{"formula": "Si-Ge bond breaking by HF(aq) in SiGe modeled as a SiH(GeH3)F-GeH3 cluster", "case": "plus 3 explicit H2O, etchant conc. 1 M, proceeding associatively", "xc": "LC-ωPBE-D3(BJ)/SMD//B3LYP-D4", "remark": "this method missed its lab check; the change with temperature is unreliable; ωB97M-V's barriers for Ge and SiGe are far above those from measured etch rates", "log10 of the per-bond transition state theory rate in s⁻¹ at 80 °C in 1 M etchant": -1.7}
{"formula": "amorphous In-Zn mixed oxide with a molar In-to-Zn ratio of 2:1", "case": "H atom (neighbours In at 1.73 Å (which has 5 O), Zn at 1.82 Å (3 O), In at 2.11 Å (6 O); nearest O at 2.25 and 2.39 Å) at interstitial H (charge -1; as H on metal; nearest metals In at 1.7 Å, Zn at 1.8 Å, In at 2.1 Å, In at 3.3 Å and In at 3.4 Å)", "xc": "LAK on r2SCAN geometries", "remark": "such values missed their lab check, which had only other elements; a learned potential made the glass; usually not the lowest form at this charge", "²H C_Q [MHz]": 0.064, "EFG asymmetry parameter η": 0.76}
{"formula": "interstitial Mg in amorphous La2O3", "case": "charge state +2, averaged over cells", "xc": "r2SCAN", "remark": "not checked against measurements; a learned potential made the glass; may be too low, as a lower state was found; a lower path may be missing", "E_m (10 Å, from lowest-energy site) [eV]": 3.12}
{"formula": "Si-terminated bare CoSi2(111) surface (outermost trilayer Si-Co-Si)", "case": "W atom (bonded to 5 Cl, and to Co and 2 Si of the surface) of intact adsorbed WCl5, adsorbed at a surface density of 0.91 × 10¹⁴ per cm²", "xc": "r2SCAN ΔSCF on r2SCAN+rVV10 geometries", "remark": "not checked against measurements; may be in another magnetic state; at best metastable, as a reacted form is lower; less sure for a transition metal in a compound", "XPS chemical shift of W 4f7/2 vs. W bonded to 6 F in WF6(g) (adsorbate-free surface work function added) [eV]": -8.69, "tungsten 4f7/2 chemical shift (initial-state part, relative to tungsten bonded to 6 F in WF6 vapour, after adding the work function of the surface without adsorbates) [eV]": -3.77, "final-state (FS) term of the W 4f7/2 CLS (ref. W bound to 6 F in WF6 gas, adsorbate-free surface WF added) [eV]": -4.92}
{"formula": "TaC (tantalum monocarbide)", "sg": "Fm-3m", "case": "I interstitial (I(i)), ground-state site, kick-out geometry with I on the C site, I neighbors: 6 Ta and 12 C, matrix C shifted off-lattice", "xc": "r2SCAN", "I vibrational energy ħω (lowest of three modes, frozen host lattice) [meV]": 25, "I LVM energy (middle of 3 modes, fixed host) [meV]": 28, "vibrational quantum hν of I in a rigid host (stiffest of three modes) [meV]": 30}
{"formula": "amorphous In-Ga oxide (In:Ga = 2:1)", "case": "O atom (bonded to 4 In at 2.07 to 2.46 Å), defect-free, quenched sample 7", "xc": "r2SCAN with semicore states", "remark": "such values missed their lab check; a learned potential made the glass", "¹⁷O QCC (C_Q) [MHz]": 1.99}
{"formula": "first transition state in the aqueous oxidation of the Si-Ge bond of Si(OH)3-GeH3 (a cluster model of SiGe) by H2O2 with F⁻", "case": "3 further explicit waters, etchant at 1 mol/L, its parts already together, multistep oxidation; at this point: Si-F forms", "xc": "ωB97M-V/SMD//B3LYP-D4", "Wiberg bond index (WBI) for the Si-Ge bond to the departing group": 0.88, "IAO atomic charge at the Si centre [e]": 1.56, "leaving-germanium IAO charge [e]": 0.14, "Wiberg index for the partially formed Si-F bond": 0.19}
{"formula": "GaN(0001), with NH2 on three in four of the top Ga atoms and NH3 on the rest, after adsorbing 7.6 HF per nm²", "case": "1.05 nm² cell", "xc": "r2SCAN+rVV10", "remark": "the polar slab has an unscreened field", "n_bb,broken per simulation cell": 0}
{"formula": "amorphous In-Ga-Zn-O (In:Ga:Zn = 1:1:2)", "case": "O atom (bonded to 1 In, 1 Ga and 1 Zn; 3.06 Å from the defect) at interstitial H (charge -1; as H on metal; nearest metals Zn at 1.7 Å, In at 2.0 Å, In at 2.8 Å, Zn at 3.1 Å and Ga at 3.4 Å)", "xc": "LAK on r2SCAN geometries", "remark": "such values missed their lab check; a learned potential made the glass; usually not the lowest form at this charge", "¹⁷O QCC (C_Q) [MHz]": 3.71}
{"formula": "amorphous Ga2O3", "case": "O atom (bonded to 3 Ga; 3.50 Å from the defect) at interstitial H (charge -1; as a hydroxyl; nearest metals Ga at 2.5 Å, Ga at 2.6 Å, Ga at 3.1 Å, Ga at 3.1 Å and Ga at 3.2 Å)", "xc": "LAK on r2SCAN geometries", "remark": "such values missed their lab check; a learned potential made the glass; metals trap two of the electrons; includes a lasting rearrangement of the glass", "¹⁷O QCC (C_Q) [MHz]": 5.06}
{"formula": "amorphous In-Ga-Zn-O (In:Ga:Zn = 1:4:1)", "case": "Ga atom (bonded to 5 O; 2.38 Å from the defect) (the higher in shift of 2 such) at interstitial H (charge +1; as a hydroxyl; nearest metals Ga at 2.4 Å, Ga at 2.4 Å, Zn at 2.4 Å, Ga at 2.8 Å and Zn at 3.1 Å)", "xc": "r2SCAN", "remark": "not checked against measurements; a learned potential made the glass; without the cell's charged background, about 0.2 eV higher per unit of positive charge; with the core hole its sign may differ", "initial-state ΔBE(Ga 1s) vs. the Ga mean in the defect-free film [eV]": 0.25, "initial-state Ga 1s core-level binding energy shift relative to the same atom in the defect-free structure [eV]": 0.32}
{"formula": "2H-aluminum nitride", "case": "Ti–H defect pair (Ti(Al)–H(i)), net magnetization 1 μB (q = +1), 0 μB (q = 0), metastable geometry for q = +1", "xc": "DD-r2SCAN", "remark": "one charge is never the lowest (negative U)", "mass-weighted displacement ΔQ between charge states +1 and 0 [amu^½ Å]": 1.32, "largest shift in atomic position between the relaxed +1 and 0 charge states [angstrom]": 0.26}
{"formula": "Si0.5Ge0.5(100)-(2×1), with one H on each dimer atom, then modified (added O: 13.1 per nm²)", "case": "recoil ejection of Si(OH)2 from the surface, kick along the outward normal to the group Si(OH)2 as a whole, which has 2 Si-O bonds to the surface and whose Si lies 1.80 Å below the highest atom, 1.22 nm² cell at 0 K, one trajectory after a recoil of 12.34 eV, the departing fragment being the kicked atoms with any ligands that hung on them, less any that have broken away", "xc": "r2SCAN molecular dynamics", "drag-back force on the escaping fragment at 8.46 fs [eV/Å]": 7.58, "drag-back force on the escaping fragment at 19.42 fs [eV/Å]": 8.81, "drag-back force on the escaping fragment at 34.04 fs [eV/Å]": 2.41, "drag-back force on the escaping fragment at 57.27 fs [eV/Å]": 2.87, "drag-back force on the escaping fragment at 102.44 fs [eV/Å]": 1.73}
{"formula": "t-HfO2 (101) slab in vacuum (P42/nmc, 6 cation layers)", "case": "indexed on a 3.6 × 3.6 × 5.2 Å cell, with 2 H2O taken up on each face, doped with 1 Ti for Hf per 45 Å² cell, dopants in the second cation layer at the face with the lower vacuum level before doping", "xc": "r2SCAN+rVV10", "remark": "not checked against measurements; the doped film is only metastable; sensitive to the arrangement of H; the k-mesh can miss a band edge", "ionization energy of the face with the higher pre-doping vacuum level [eV]": 6.93, "ionisation energy at the face with the lower vacuum level before doping [eV]": 6.37, "electron affinity on the side that had the higher vacuum level in the undoped film [eV]": 3.90, "χ, face with the lower vacuum level pre-doping [eV]": 3.35, "calculated bandgap energy (counting any surface states) [eV]": 3.02}
{"formula": "W replacing Si at the coincidence-lattice interface between Si-terminated CoSi2(111) and N-terminated TaN(0001) in the WC structure", "case": "1 solute per 0.86 nm², 7:12 surface unit cell match, twist angle 10.9°, TaN strain -2.2% and -2.2%", "xc": "PBEsol", "remark": "the same calculation in r2SCAN missed its lab check; an idealized interface, with no sites tried inside the TaN; a lower structure may exist; the clean interface may be only metastable; the conductor would break within itself first; the fracture surfaces are metastable", "Δ(2γ_int) per solute atom in the Rice-Wang model, solute on the CoSi2 fracture surface (negative = embrittling) [eV]": 0.68}
{"formula": "zinc-blende cadmium telluride", "case": "Na–vacancy defect pair (Na(Cd)–V(Te)), charge -1, atom: Te with 3 Cd at 2.80 Å and 1 Na at 3.04 Å, 3.0 Å from the defect", "xc": "r2SCAN ΔSCF", "remark": "such values missed their lab check, which had only other elements", "Te 3d core-level shift relative to the perfect crystal [eV]": -0.64, "initial-state component of the tellurium 3d XPS chemical shift, referenced to the defect-free host [eV]": -0.71, "final-state relaxation contribution to the Te 3d BE shift from the perfect-lattice value [eV]": 0.07}
{"formula": "Si2N2O (disilicon dinitride oxide)", "sg": "Cmc21", "case": "substitutional Ni on the Si site (Ni(Si)), charge -2, spin 1, about C1 symmetry, nucleus: O with 1 Si at 1.57 Å and 1 Ni at 1.88 Å, 1.88 Å from the atom with the most spin", "xc": "HSE06", "local p-channel spin population (PAW-sphere projection) [electrons]": 0.033}
{"formula": "amorphous Ga-Zn mixed oxide with a molar Ga-to-Zn ratio of 1:1", "case": "Zn atom (bonded to 4 O; to 5 O without the defect; 2.70 Å from the defect) at an O vacancy (charge +2; the missing O was bonded to 1 Ga and 3 Zn; nearest metals Ga at 2.2 Å, Zn at 2.7 Å, Zn at 2.8 Å, Zn at 2.8 Å and Zn at 3.1 Å)", "xc": "LAK on r2SCAN geometries", "remark": "such values missed their lab check; a learned potential made the glass; includes a lasting rearrangement of the glass", "⁶⁷Zn C_Q [MHz]": -17.1}
{"formula": "clean Ta(110)", "case": "Ru atom (in ORu; bonded to O, and to 2 Ta of the surface) of reacted RuO4 (split into ORu (on Ta) and 3 × O (on Ta)), adsorbed at a surface density of 0.81 × 10¹⁴ per cm²", "xc": "RPBE ΔSCF on r2SCAN+rVV10 geometries", "remark": "not checked against measurements; other products may be lower; less sure for a transition metal in a compound", "XPS chemical shift of Ru 3d5/2 vs. Ru bonded to 4 O in RuO4(g) (adsorbate-free surface work function added) [eV]": -11.20}
{"formula": "(101) surface of α-cristobalite SiO2 with 4.9 Q³ silanols/nm²", "case": "band of the Si-O stretch of O bonded to Si and Zn (one mode per cell) at the reacting site after the step Zn-O-H* + Hf(NMe2)4 → Zn-O-Hf(NMe2)3* + HNMe2 (earlier: ZnMe2 binds at O-H and loses Me as CH4, then H2O replaces the grafted group's Me with OH, releasing CH4), supercell cross-section 1.6 nm²", "xc": "PBEsol", "remark": "not checked against measurements; the product may have lower forms", "infrared intensity per cell for polarization perpendicular to the surface [km/mol]": 210}
{"formula": "gaseous HfCp2Br2", "case": "name: dibromobis(cyclopentadienyl)hafnium", "xc": "G0W0@ωB97X-D3(BJ)//ωB97X-D3(BJ)", "remark": "not checked against measurements", "ionisation energy of occupied level 1, counted from the highest, degenerate levels grouped [eV]": 8.6, "ionisation energy of occupied level 2, counted from the highest, degenerate levels grouped [eV]": 9.0, "ionisation energy of occupied level 3, counted from the highest, degenerate levels grouped [eV]": 10.1, "ionisation energy of occupied level 4, counted from the highest, degenerate levels grouped [eV]": 10.4, "ionisation energy of occupied level 5, counted from the highest, degenerate levels grouped [eV]": 10.6, "ionisation energy of occupied level 6, counted from the highest, degenerate levels grouped [eV]": 10.8}
{"formula": "unsupported 8-cation-layer (101) slab cleaved from ferroelectric o-ZrO2 (Pca21)", "case": "c-axis polarization, 1 NH3 added to each side of the slab, in-plane cell area 37 Å²", "xc": "r2SCAN+rVV10", "remark": "not checked against measurements; includes the effect of the field from its faces' net charge; it may have no barrier to the lower form; only metastable", "excess energy over the most stable geometry identified for the same slab [meV per cation]": 50}
{"formula": "4H-SiC", "sg": "P63mc", "case": "B on Si's site next to Ga on Si's site, 4H polytype, charge -1, spin 1/2, on the hexagonal site of Si and the hexagonal site of Si, about C1 symmetry", "xc": "PBEsol on HSE06 geometries", "spin population summed over all B atoms [electrons]": 0.01, "spin population summed over all C atoms [electrons]": 0.86, "spin population summed over all Ga atoms [electrons]": 0.05, "spin population summed over all Si atoms [electrons]": 0.07}
{"formula": "single Ti atom adsorbed on monolayer MoTe2", "xc": "PBEsol", "remark": "the same calculation in r2SCAN+rVV10 missed its lab check on barriers; a closer site of lower spin may have been missed", "minimum activation energy for surface diffusion by hopping [eV]": 0.585}
{"formula": "an extra W atom in amorphous HfAl2O5", "case": "charge +5, mean over cells' lowest sites", "xc": "r2SCAN", "remark": "this method missed its lab check; a learned potential made the glass", "distance from W to its nearest neighbor [angstrom]": 1.82}
{"formula": "Al-terminated NiAl(100) surface with one Al atom at 5.7 Å depth replaced by As", "xc": "RPBE on rescaled rev-vdW-DF2 geometries", "remark": "the same calculation in rev-vdW-DF2 missed its lab check on pure metals; the clean slab may be magnetic; run without spin, though it may be magnetic", "reaction energy of As-for-Al substitution by AsH3 gas, with 3/2 H2(g) and solid Al as by-products [eV]": 1.37}
{"formula": "interstitial Cr in amorphous Si3N4", "case": "charge state q = +2, electron chemical potential at midgap, average over the cells' most stable sites", "xc": "DD-PBE0 on r2SCAN geometries", "remark": "not checked against measurements; a learned potential made the glass; the guest binds to a flaw of the glass in some cells; the glass settled further in some cells", "solution energy (atomic Cr reference) [eV]": -2.59}
{"formula": "heavily tellurium-doped AlP (F-43m, 1.5×10²¹ dopant atoms/cm³ on 6.25% of the phosphorus sites)", "case": "periodic charge-neutral doping, pristine r2SCAN lattice constants, SOC not included", "xc": "r2SCAN", "remark": "the same calculation in HSE06 missed its lab check", "ε_F − ε_v [eV]": 2.380, "electron effective mass from the plasma frequency [m_e]": 0.441, "intraband plasma frequency [eV]": 2.18}
{"formula": "β-silicon nitride", "case": "Ge–Ge defect pair (Ge(Si)–Ge(Si)), charge -2, atom: Ge with 3 N at 1.95 to 2.00 Å, part of the defect", "xc": "PBEsol ΔSCF on r2SCAN geometries", "remark": "such values missed their lab check", "Ge 2p XPS chemical shift vs. Ge on the Si site (q = 0) [eV]": -2.68}
{"formula": "clean Cu(111)", "case": "reaction SiH3(NiPr2) → SiH3* + NiPr2* (dissociative adsorption), periodic surface cell, 0.88 nm²", "xc": "r2SCAN+rVV10", "remark": "not checked against measurements", "E_ads of the unreacted molecule (negative = bound) [eV]": -1.21, "E_rxn (product vs. separated reactants) [eV]": -0.69, "E_rxn at the most stable site found (product vs. separated reactants) [eV]": -0.80}
{"formula": "surface reaction CH2CHCHCH_ads → CH2CHCCH_ads + H_ads on single-crystal Ir(100)", "xc": "rev-vdW-DF2", "C–H distance in the transition state, breaking bond [angstrom]": 1.41, "absolute value of the transition-state imaginary frequency, frozen slab [cm-1]": 550, "q_Bader(ads) at the TS [e]": -0.38, "zero-point energy correction to the forward activation energy [eV]": -0.16}
{"formula": "aqueous cleavage of the Si-H bond of Si-H on the dimer of a nine-atom cage cut from Si(100) and capped with H (a cluster model of silicon) by F⁻ with NH4⁺", "case": "1 M pre-complexed etchant, +3 explicit H2O, associative route", "xc": "r2SCAN-D4/SMD//B3LYP-D4", "remark": "this method missed its lab check; the change with temperature is unreliable", "log10(k_Eyring/s⁻¹) per bond at 80 °C with 1 mol/L pre-associated etchant": -5.0}